Simulation summary

[r2SCAN] Mg₂ScO₃ (#71): relative mass increase Δm/m0 for the first Mg uptake step = 274.7 %
[r2SCAN+rVV10 with HSE06 band edges] 1L-SnSe₂/1L-BiOBr: band offset CBM(top layer) − CBM(bottom layer) = -0.193 eV